Simulation summary

Cr3BO6 (space group Pnma); r2SCAN+U; bulk modulus B: 219 GPa
ScNiBe2 (space group Cmcm); PBE; bulk modulus B: 84 GPa
KC3F (space group P-3m1); r2SCAN+rVV10; bulk modulus B: 77 GPa
IrSn2 (space group Fm-3m), no spin; r2SCAN; bulk modulus B: 129 GPa
TiMn2 (space group P63/mmc), NSP calculation; r2SCAN; bulk modulus B: 238 GPa
Cs2PdF4 (space group P42/mnm); r2SCAN+rVV10; bulk modulus B: 21 GPa
TiTa2Be2 (space group P4/mbm), NSP calculation; r2SCAN; bulk modulus B: 173 GPa
TaV2Re3 (space group P4/mmm), NSP calculation; r2SCAN; bulk modulus B: 299 GPa
Bi9O8Cl11 (space group P-1), NSP calculation; r2SCAN+rVV10; bulk modulus B: 35 GPa
KGdF4 (space group P4/mmm); r2SCAN; bulk modulus B: 67 GPa
TiCo2Zn (space group Fm-3m); PBE; bulk modulus B: 182 GPa
Ta4Co3Sn4 (space group P-43m), NSP calculation; r2SCAN; bulk modulus B: 158 GPa
CaRhSi (space group P4/nmm), NSP calculation; r2SCAN; bulk modulus B: 77 GPa
AlSiTe3 (space group P-31m); r2SCAN+rVV10; bulk modulus B: 30 GPa
HfNi2Si2 (space group I4/mmm); r2SCAN; bulk modulus B: 190 GPa
alpha-silver(II) fluoride; r2SCAN; bulk modulus B: 57 GPa